Simulation summary

- orthorhombic MoNb2N3 (No. 63), (100) face, 13.1 Å film: DFT-LDA density of states within about 0.2 eV of the Fermi level 0.445 states/eV per atom
- W3MoS8 (P-6m2), neutral W vacancy (site 1 of 2), 48-atom cell, from the pure elements: r2SCAN+rVV10 (remark: doubtful: it includes the strain energy of another functional's geometry) formation energy 6.53 eV
- monoclinic TiHfS6 (No. 6), two-dimensional structure, 2 layers: PBE+D3(BJ) (remark: doubtful) ionization potential 5.78 eV
- cubic Zn4Te3Se (No. 215): DFT (PBEsol) hole mass (harmonic mean over directions) 0.181 m_e, shear modulus (Hill average) 24.63 GPa, Young's modulus (Hill average) 64.01 GPa, elastic constant C11 74.22 GPa, elastic constant C12 42.75 GPa, elastic constant C44 33.25 GPa
- tetragonal Zr2Hf2Si4SeS3 (No. 107): PET-OMAD-S (machine-learned potential) shear modulus (Hill average) 82.89 GPa, Young's modulus (Hill average) 205.2 GPa, highest zone-centre vibration of the computed cell 389.5 cm⁻¹, energy of mixing from HfZrSi2S2 and HfZrSi2Se2 in the P4mm structure 10.09 meV/atom, Poisson's ratio (Hill average) 0.238, longitudinal speed of sound in a polycrystal 5.937 km/s
- monoclinic TiZrHfN3 (No. 5), O on the N site (site 2 of 3), 1 in 15: DFT (PBEsol) lattice constant a 5.427 Å, lattice constant b 9.423 Å, lattice constant c 3.138 Å, mean distance from the doped site to its 6 nearest neighbours 2.310 Å, change in volume per atom 0.188 %
- cubic perovskite MgKF3: PBE0 computed widest gap near the Fermi level 10.42 eV, computed gap between filled and empty levels 10.42 eV
- gamma-GaSe (No. 160), two-dimensional structure, 1 layer: r2SCAN+D3(BJ) hole mass (harmonic mean over directions) 2.926 m_e
- cubic NiVSi (No. 216), (110) face, 3.8 Å film: MACE-MPA-0 (machine-learned potential) surface energy 1.82 J/m²
- hexagonal SnW2NbS8 (No. 187), neutral W vacancy defect, 36-atom cell, from the pure elements: r2SCAN+rVV10 formation energy 5.16 eV
- YScInN3 (Imm2): DFT (PBE) (remark: without LO-TO splitting) highest zone-center phonon frequency 516 cm⁻¹
- LiAsSe2 (C2/m), (110) surface, 10.8 Å film: DFT (PBEsol) distance between the film's outermost nuclei 8.437 Å